Computed values

With MS-PBEl, we obtain for niobium-site vanadium (site 1 of 2) in Hf4Nb2TiC7 (hafnium niobium titanium carbide) (Imm2) (1-in-4 replacement) a density of states within about 0.4 eV of the Fermi level of 0.257 states/eV per atom. Calculations on BaNbRhAs2 (barium niobium rhodium arsenide) (I-4m2) with r²SCAN+SOC yield a density of states within about 0.2 eV of the Fermi level of 0.726 states/eV per atom.